DFT results

## monoclinic zirconium(IV) oxide, Cl-Sc pair (Cl_O–Sc_Zr), charge +1, spin 1/2, on the O site with 3 Zr at a mean 2.09 Å, about C1 symmetry, nucleus: Zr with 6 O at 2.03 to 2.28 Å and 1 Cl at 2.54 Å, 4.92 Å from the atom with the most spin
HSE results
remark: this charge is never the stable one; the isotropic part is numerically unsure by about 3 MHz; the isotropic part lacks core polarization
A(⁹¹Zr) principal value (smallest in magnitude): -6.88 MHz
intermediate-magnitude principal value of the ⁹¹Zr hyperfine tensor: -7.24 MHz
⁹¹Zr principal hyperfine coupling constant of largest magnitude: -16.7 MHz